DFT results

1. w-AlN, substitutional Zr on the Al site complexed with substitutional Si on the Al site, charge state +1, C1 symmetry: PBEsol at r2SCAN's lattice mean distance from Si to 4 N neighbours (for the defect's Si) 1.769 Å